m-ZrO2(-111) surface hydroxylated with 4.5 bridge-bonded OH per nm², reaction O-H* + AlMe2Cl → O-AlMeCl* + CH4 (first ligand exchange), 1.33 nm² cell
functional: ωB97M-V//r²SCAN+rVV10
remark: not checked against measurements
adsorption energy before reaction (negative if bound): -2.63 eV
reaction energy (from the separated reactants to the separated products): -3.49 eV
reaction energy (from the separated reactants to the adsorbed products, before desorption): -3.62 eV
desorption energy of the gaseous product: 0.12 eV

a 3-layer stack of GaS in AbbA BaaB AbbA stacking, sites lettered from the bottom, anions in capitals
functional: r²SCAN+rVV10
remark: not checked against measurements
interlayer binding energy (per interface): 15.52 meV/Å²
electrostatic potential step (vacuum above minus below): 0.0 mV
out-of-plane 2D polarization (positive upward): 0.000 pC/m

gas-phase reaction SiH2I2 + HCl → SiHClI2 + H2
functional: PBE0-D3(BJ)//ωB97X-D3(BJ)
reaction enthalpy at 298 K: -75.2 kJ/mol

EtCOOH adsorbed on Ru(0001), with a quarter layer of O in hcp hollows (2×2), coverage 0.99 per nm², intact
functional: rev-vdW-DF2
shortest bond from adsorbate O to surface Ru: 2.12 Å

V in Im-3m, interstitial N, under 1 bar each of NH3 and H2, if no compound forms
functional: r2SCAN
remark: this method missed its lab check on heats of solution; run without spin, though r2SCAN would give the crystal moments; beyond the dilute limit, so only a formal value
log10 of the solubility in N atoms per host atom (100 °C): 36.7
log10 of the solubility in N atoms per host atom (400 °C): 21.1
log10 of the solubility in N atoms per host atom (800 °C): 14.0

one tantalum atom on free-standing monolayer 1H-WS2 with oxygen in place of one sulfur of the upper face
functional: rev-vdW-DF2 on r²SCAN+rVV10 geometries
remark: the same calculation in r2SCAN+rVV10 missed its lab check
energy relative to the free atom (at the transition state for passing through): -0.57 eV
energy relative to an adatom on the pristine sheet (at the transition state for passing through): 1.67 eV

the gas-phase ion-pair formation e⁻ + H2NCH2CH2NH2 → CH2NH2⁺ + CH2NH2⁻ + e⁻, parent molecule: ethylenediamine
functional: ωB97M-V//ωB97X-D3(BJ)
remark: not checked against measurements
thermochemical threshold energy at 0 K: 9.93 eV

an isolated pair of neutral Zr and Pb atoms, lowest electronic state found, positive if the Pb end is positive
functional: scalar-relativistic r²SCAN
dipole moment (0.35 Å apart): -3.21 D
dipole moment (0.4 Å apart): -3.88 D
dipole moment (0.45 Å apart): -1.59 D
dipole moment (0.5 Å apart): -2.46 D
dipole moment (0.6 Å apart): -5.02 D
dipole moment (0.7 Å apart): -5.51 D

Si–Si scission by OH⁻(aq) at SiH-Si in a Si(111) cluster model (corner site, H-terminated Si10 cage), 3 further explicit waters, etchant at 1 mol/L, direct path with no adduct
functional: ωB97M-V/SMD//B3LYP-D4
remark: this method missed its lab check
gas-phase electronic part of the Gibbs energy barrier at 25 °C: -78.5 kJ/mol
continuum solvation part of the Gibbs energy barrier at 25 °C: 83.1 kJ/mol
zero-point part of the Gibbs energy barrier at 25 °C: 4.1 kJ/mol
thermal enthalpy part of the Gibbs energy barrier at 25 °C: -2.3 kJ/mol
entropic (-TΔS) part of the Gibbs energy barrier at 25 °C: 60.8 kJ/mol

α-As2Te3, arsenic-site gallium, on the 4i site with 6 Te neighbours at a mean 2.88 Å
functional: DD-RSH-CAM
distance from the Ga atom to its nearest neighbour, Te (charge 0): 2.63 Å
displacement of the Ga atom from the lattice site (charge 0): 0.82 Å

monoclinic (P21/c) HfO2 with Dy on 6.25% of the cation sites and compensating vacancies on 1.56% of the O sites, stress-free, one quasi-random Hf30Dy2O63 cell
functional: PBEsol
remark: not checked against measurements
shortest edge of the pseudocubic cell: 5.133 Å
middle edge of the pseudocubic cell: 5.185 Å
longest edge of the pseudocubic cell: 5.298 Å

the gas-phase dissociation AlCl2(OiPr) → AlCl2 + OiPr
functional: ωB97M-V//ωB97X-D3(BJ)
remark: not checked against measurements
bond dissociation energy at 0 K: 4.94 eV

gaseous In(iPr)2⁺, cation of: diisopropylindium
functional: ωB97M-V//ωB97X-D3(BJ)
ground-state spin multiplicity: 1

lutetium gold telluride (Lu5Au2Te2) in Cmce, No. 64, r2SCAN structure, axes b < c < a
functional: LAK + Boltzmann transport with a constant mean free path
remark: the same calculation in r2SCAN missed its lab check; without dispersion, so weakly bound layers or chains may lie too far apart; so anisotropic that a polycrystal's value can lie far from the mean
apparent carrier density from the size of the mean Hall coefficient at 295 K: 1.04 ×10²² cm⁻³
Hall mobility at 295 K per nm of mean free path: 1.64 cm²/(V s)

N occupying the oxygen site in amorphous 4:2:3 In-Ga-Zn oxide
functional: HISS
remark: a learned potential made the glass; not checked against measurements, and a related check on crystals missed; a single hole may be bound too weakly
standard deviation over sites of the effective correlation energy U: 0.64 eV

bare C54-TiSi2(001), reaction [C4H7O]* + Ru(tmm)(CO)3 → [C4H7O]Ru(tmm)(CO)2* + CO (Ru(tmm)(CO)3 = tricarbonyl(trimethylenemethane)ruthenium) at a full inhibitor layer of butanal (bound by butanal → C4H7O* + H*; 3.8 per nm²), 1.57 nm² cell
functional: r²SCAN+rVV10
remark: not checked against measurements; from a constrained structure, not a true saddle; the constraint may raise the top; the slab has a lower form
transition-state energy (relative to the separated reactants): 1.67 eV
activation barrier (from the adsorbed state): 2.33 eV

AlN:Hf,C (rock salt, Hf cation fraction 8.33%, C anion fraction 8.33%), stress-free, one quasi-random Al44Hf4C4N44 cell
functional: r²SCAN+rVV10
mean Bader charge of Al: 2.53 e
mean Bader charge of Hf: 2.31 e
mean Bader charge of N: -2.49 e
mean Bader charge of C: -2.81 e

a-GaZnO (Ga:Zn = 5:1), Zn atom (bonded to 4 O; to 5 O without the defect; 2.29 Å from the defect) at an O vacancy holding two H (charge 0; as two H on metals; the missing O was bonded to 2 Ga and 2 Zn; nearest metals Zn at 1.8 Å, Ga at 2.0 Å, Ga at 2.1 Å, Zn at 2.3 Å and Ga at 3.3 Å)
functional: HSE06 on r²SCAN geometries
remark: such values missed their lab check; a learned potential made the glass
quadrupole coupling C_Q of ⁶⁷Zn: -20.5 MHz

O vacancy in amorphous In–Ga–O with a cation ratio In:Ga of 1:5, mean over sites
functional: DD-PBE0
remark: a learned potential made the glass; may be too deep; leaves out levels buried in the valence band, so may be too shallow
filled Kohn-Sham defect level relative to the conduction band minimum (charge 0): -3.06 eV

one Sr atom on free-standing graphene with a six-atom hole (one ring)
functional: rev-vdW-DF2 on r²SCAN+rVV10 geometries
remark: the same calculation in r2SCAN+rVV10 missed its lab check
binding energy (at its deepest site, against the free atom, positive if bound): 6.78 eV
energy relative to an adatom on the pristine sheet (at its deepest site): -5.85 eV

an isolated pair of neutral O and Hg atoms, lowest electronic state found, spin-unrestricted
functional: scalar-relativistic Hartree-Fock
remark: unlike r2SCAN's
net number of unpaired spins (1.6 Å apart): 2
net number of unpaired spins (1.8 Å apart): 2

gas-phase silyl group transfer between Al(CH3)2Cl and Si2H6 producing Al(SiH3)(CH3)2 and SiH3Cl
functional: transition-state theory with Eckart tunneling on ωB97M-V//ωB97X-D3(BJ)
remark: not checked against measurements
log10 of the rate constant in cm³ molecule⁻¹ s⁻¹ (100 °C, high-pressure limit): -34.9
log10 of the rate constant in cm³ molecule⁻¹ s⁻¹ (200 °C, high-pressure limit): -30.6
log10 of the rate constant in cm³ molecule⁻¹ s⁻¹ (300 °C, high-pressure limit): -27.7
log10 of the rate constant in cm³ molecule⁻¹ s⁻¹ (400 °C, high-pressure limit): -25.7

first intermediate in the aqueous cleavage of the Si-O bond of Si(OH)F2-OH by HF, 3 further explicit waters, etchant at 1 mol/L, associative path; at this point: adduct
functional: ωB97M-V/SMD//B3LYP-D4
Si-O Wiberg bond order (bond to the leaving group): 0.66
intrinsic atomic orbital charge on the central Si: 2.01 e
intrinsic atomic orbital charge on the leaving O: -0.87 e

LaYbO3 in Pnma
functional: DD-PBE0 on r²SCAN+rVV10 geometries
remark: 4f levels left out
calculated band gap: 6.93 eV

scission of surface-bound CHC into surface-bound CH and a carbon adatom on the Si termination of TaSi2(10-12)
functional: harmonic transition-state theory on r²SCAN+rVV10//rev-vdW-DF2
remark: the same calculation in rev-vdW-DF2 missed its lab check on barriers
log10 of the forward rate constant in s⁻¹ (200 °C): 0.9
log10 of the forward rate constant in s⁻¹ (300 °C): 3.1
log10 of the forward rate constant in s⁻¹ (400 °C): 4.6

ZrCl4 adsorbed on bare bixbyite-structured In2O3(111), coverage 0.56 per nm², intact
functional: r²SCAN+rVV10
remark: partly dissociated, with a bond stretched by over 18%; at best metastable, as a reacted form is lower in r2SCAN+rVV10
net Bader charge on the adsorbate: -0.14 e
vacuum level shift on adsorption: 0.67 eV

gas-phase dissociative ionization e⁻ + TeCl(NHMe) → TeCl + NHMe⁺ (rearranged) + 2 e⁻
functional: ωB97M-V//ωB97X-D3(BJ)
remark: not checked against measurements
thermochemical threshold energy at 0 K: 8.08 eV

the reaction CH2NH2* → CH2NH* + H* on Si-terminated NbSi2(10-12)
functional: optB88-vdW//rev-vdW-DF2
remark: the same calculation in rev-vdW-DF2 missed its lab check
activation barrier from the adsorbed reactant: 1.26 eV

CH3N(CH3)CH2CHNCH3 adsorbed on Si-terminated CoSi2(111)
functional: r²SCAN+rVV10//rev-vdW-DF2
remark: the same calculation in rev-vdW-DF2 missed its lab check
adsorption energy (negative if bound): -2.45 eV
formation energy (against CH4(g), NH3(g) and H2(g)): 4.32 eV

indium gallium zinc oxide (InGaZnO4) in P2/m, No. 10, gallium-on-zinc antisite adjacent to an oxygen vacancy, with its cations ordered, on the O site with 2 Ga + 2 Zn neighbours at a mean 1.99 Å, net spin 1 μB at charge +2 and 0 μB at charge +1, in a metastable form at charge +2
functional: HSE06
remark: one charge is never the lowest (negative U); the pair isn't bound at some charges; such values missed their lab check
relaxation energy (charge +2, from the geometry of charge +1): 1.28 eV
Huang Rhys factor (charge +2, from the geometry of charge +1): 59
effective phonon energy (charge +2, along the +2/+1 configuration coordinate): 18 meV
relaxation energy (charge +1, from the geometry of charge +2): 1.12 eV
Huang Rhys factor (charge +1, from the geometry of charge +2): 45
effective phonon energy (charge +1, along the +2/+1 configuration coordinate): 21 meV

fluorinated silicate glass (SiOF) containing 7 at.% F (Si36F8O68 cell), reaction Si-F + HBr → Si-Br + HF of one molecule with one Si-F bond, at one 1.58 Å bond picked as typical, with the attacked Si bonded to F at 1.58, O at 1.60, O at 1.62 and O at 1.62 Å, and the leaving F to 1 Si
functional: transition-state theory on r²SCAN+rVV10
remark: not checked against measurements; the glass is a bond-switching model; may be several orders of magnitude too high; no tunnelling or back reaction
log10 of the rate constant in s⁻¹ (once the molecule is beside the bond, 25 °C): -22.4
log10 of the rate per bond in s⁻¹ (in equilibrium with the gas at 1 bar, 25 °C): -22.7

interstitial H near the interface of amorphous Al2O3 on amorphous InGa3Zn2O8, 1.3 Å into the amorphous InGa3Zn2O8 from interface 2, bonded to 1 O at charge +1, bonded to 1 Ga + 1 In at charge -1, Fermi level at the VBM of amorphous InGa3Zn2O8, against H2 molecules
functional: HISS
remark: one site in one model; not converged with the cell's size; its depth differs with its charge; not checked against measurements
formation energy (charge -1): 5.03 eV